{"compound": "Pb6S2SeTe3(010)", "space_group": "C2/m, No. 12", "system": "6.6 Å thick film", "method": "DFT-r2SCAN", "surface energy [J/m2]": 0.5}
{"compound": "Fe2PdNi2(100)", "space_group": "P4/mbm, No. 127", "system": "13.5 Å thick film", "method": "MACE-MPA-0 (machine-learned potential)", "surface energy [J/m2]": 2.0}
{"compound": "HfPdSb", "space_group": "Pnma", "system": "(010) surface, 8.7 Å film", "method": "DFT-r2SCAN", "surface energy [J/m2]": 1.2}
{"compound": "ordered PbS0.5Se0.5(110)", "space_group": "I41/amd, No. 141", "system": "8.5 Å thick film", "method": "HSEsol", "remark": "doubtful: it includes the strain energy of another functional's geometry", "surface energy [J/m2]": 0.3}
{"compound": "ZnGePAs(010)", "space_group": "Cc, No. 9", "system": "11.8 Å thick film", "method": "DFT-HSE06", "surface energy [J/m2]": 0.7}
{"compound": "BaHAt(100)", "space_group": "P4/nmm, No. 129", "system": "11.8 Å thick film", "method": "DFT-r2SCAN", "surface energy [J/m2]": 0.4}
{"compound": "Cd4ZnSe5", "space_group": "R3m", "system": "(11-20) surface, 8.5 Å film", "method": "Stillinger-Weber (force field)", "surface energy [J/m2]": 0.8}
{"compound": "Zr2Ni4ZnAl(10-10)", "space_group": "P-3m1, No. 164", "system": "7.0 Å thick film", "method": "DFT (LDA)", "remark": "doubtful: it includes the strain energy of another functional's geometry", "surface energy [J/m2]": 2.7}
{"compound": "ordered Hg0.6Zn0.4Te(100)", "space_group": "Imm2, No. 44", "system": "8.9 Å thick film", "method": "optB88-vdW", "remark": "doubtful: it includes the strain energy of another functional's geometry", "surface energy [J/m2]": 0.3}
{"compound": "Rh2AgZn3(010)", "space_group": "Cmmm, No. 65", "system": "6.3 Å thick film", "method": "rev-vdW-DF2", "remark": "doubtful: it includes the strain energy of another functional's geometry", "surface energy [J/m2]": 1.7}
{"compound": "Pd5AgSn3(11-20)", "space_group": "P63/mcm, No. 193", "system": "7.9 Å thick film", "method": "MACE-MPA-0 (machine-learned potential)", "surface energy [J/m2]": 0.8}
{"compound": "MgRh2In(110)", "space_group": "Fm-3m, No. 225", "system": "8.9 Å thick film", "method": "DFT-PBEsol", "surface energy [J/m2]": 1.7}
{"compound": "SrPtSb", "space_group": "P-6m2", "system": "(11-20) surface, 11.3 Å film", "method": "MS-B86bl", "remark": "doubtful: it includes the strain energy of another functional's geometry", "surface energy [J/m2]": 0.9}
{"compound": "InAl2P2As(100)", "space_group": "I-4m2, No. 119", "system": "4.0 Å thick film", "method": "DFT-PBEsol", "surface energy [J/m2]": 0.7}
{"compound": "CaLaCo4Ge4(101)", "space_group": "P4/mmm, No. 123", "system": "14.8 Å thick film", "method": "r²SCAN-L", "remark": "doubtful: it includes the strain energy of another functional's geometry", "surface energy [J/m2]": 1.4}
{"compound": "Ba2SrAu6(10-10)", "space_group": "P6/mmm, No. 191", "system": "14.3 Å thick film", "method": "WC", "remark": "doubtful: it includes the strain energy of another functional's geometry", "surface energy [J/m2]": 0.9}
{"compound": "RuCo2PtAl4(11-20)", "space_group": "R-3m, No. 166", "system": "10.3 Å thick film", "method": "MACE-MPA-0 (machine-learned potential)", "surface energy [J/m2]": 1.8}
{"compound": "MgZn2Al2(100)", "space_group": "I4/mmm, No. 139", "system": "7.7 Å thick film", "method": "TM", "remark": "doubtful: it includes the strain energy of another functional's geometry", "surface energy [J/m2]": 1.3}
{"compound": "Ti2InN(10-10)", "space_group": "P63/mmc, No. 194", "system": "5.3 Å thick film", "method": "DFT (LDA)", "remark": "doubtful: it includes the strain energy of another functional's geometry", "surface energy [J/m2]": 2.5}
{"compound": "IrAl3(001)", "space_group": "Cmcm, No. 63", "system": "8.4 Å thick film", "method": "PET-OMAD-S (machine-learned potential)", "surface energy [J/m2]": 1.9}
{"compound": "scheelite-type KTcO4(001)", "space_group": "I41/a, No. 88", "system": "12.6 Å thick film", "method": "DFT-r2SCAN", "surface energy [J/m2]": 0.2}
{"compound": "MgAgSn", "space_group": "F-43m", "system": "(110) surface, 9.1 Å film", "method": "MS-B86bl", "remark": "doubtful: it includes the strain energy of another functional's geometry", "surface energy [J/m2]": 0.8}
{"compound": "Ti4Ru5Ge(101)", "space_group": "P4/mmm, No. 123", "system": "11.9 Å thick film", "method": "DFT-HSE06", "remark": "doubtful: it includes the strain energy of another functional's geometry", "surface energy [J/m2]": 3.1}
{"compound": "ordered Ga2Se1.5Te1.5(010)", "space_group": "Cm, No. 8", "system": "6.1 Å thick film", "method": "DFT-r2SCAN", "surface energy [J/m2]": 0.4}